DFT results

r2SCAN+rVV10 predicts that TlErSe2 (space group No. 166) has a formation enthalpy of -1.60 eV per atom.